Simulation summary

Crystal  Symmetry  experiment  Theory  Theoretical band gap [eV]
HfS2  P-6m2, No. 187  HfS2 (P-3m1): band gap 1.96 eV  HSE06+D3(BJ)  1.1